According to B3LYP-D4/C-PCM, the transition state in the aqueous cleavage of the Ge-Ge bond of GeH3-GeH3 (a cluster model of germanium) by HF with H3O⁺ (3 further explicit waters, etchant at 1 mol/L, its parts already together, direct path with no adduct; at this point: Ge-F forms, Ge-Ge breaks and 3 H transfers) has a Ge–Ge_LG distance (LG: leaving group) of 3.249 Å, a magnitude of the unstable-mode frequency of 93 cm^-1, an incipient Ge–F bond length of 1.872 Å and a forming bond–leaving group bond angle of 168 deg.